compound; space group; system; measured; method; remark; result
monoclinic ordered CdSe0.75Te0.25; Cm, #8; -; -; GGA-PBE; -; "cell parameter a 16.49 Å; b-axis lattice constant 4.462 Å; unit-cell edge length c 7.716 Å; theoretical density 5.387 g/cm3; mean NN distance 2.710 Å; average bond length from Te to its 4 closest atoms 2.820 Å"
orthorhombic O4 Ru1 Ti1(010) slab; Cmmm, #65; 10.0 Å slab; -; GGA-PBE; -; "density of states within about 0.2 eV of the Fermi energy 0.463 states/eV per atom; spin polarization near EF -21.91 %; maximum local spin moment 0.878 μ_B"
orthorhombic ordered Hf0.5Ti0.5N; Pmmn, #59; Ti-site Sn, 1-in-8 replacement; -; r²SCAN; -; ΔE_sub 6.75 eV
cubic Au1 Pt3(111) slab; Pm-3m, #221; 6.9 Å slab; -; GGA-PBE; -; theoretical Eg 0.00 eV
rhombohedral Ca1 O3 Ti1; R-3, #148; -; Ca1 O3 Ti1 (Pnma): formation enthalpy = -397.4 kcal/mol; DFT-LDA; doubtful: it includes the strain energy of another functional's geometry; formation energy from the elements -3.46 eV/atom
tetragonal Al1 N4 Ti2 Y1; P-42m, #111; -; -; GGA-PBEsol; -; formation energy from the elements -1.36 eV/atom
hexagonal As5 In6 Pb1 Sr3; P-62m, #189; intermediate pair; -; r²SCAN; doubtful; pairwise interaction energy ΔE_int (positive = repulsive) -0.184 eV
hexagonal Mo1 Ru1; P-6m2, #187; -; -; GGA-PBE; -; atomic volume 14.7 A^3/atom
orthorhombic Ge1 Mo1 Si3 W1(010) slab; Amm2, #38; 4.6 Å slab; -; PW91; doubtful: it includes the strain energy of another functional's geometry; surface energy σ 1.89 J/m²
orthorhombic As1 Cl1 Fe1(010) slab; Pmn2_1, #31; 11.4 Å slab; -; GGA-PBE; doubtful; IP 4.82 eV
C14 ZrAl2; P63/mmc; (10-10) surface, 4.6 Å film; -; r²SCAN; -; "mean NN distance 2.723 Å; vertical distance between the film's topmost and bottommost nuclei 3.321 Å; shortest interatomic contact 2.507 Å"
rhombohedral Bi1 K1 S2; R-3m, #166; S-site Sb, 1-in-14 replacement; -; BLYP; doubtful: the moment doesn't fit the electron count, so bands are partly filled on this k-mesh; "total magnetic moment per cell 0.501 μ_B; maximum local spin moment 0.085 μ_B"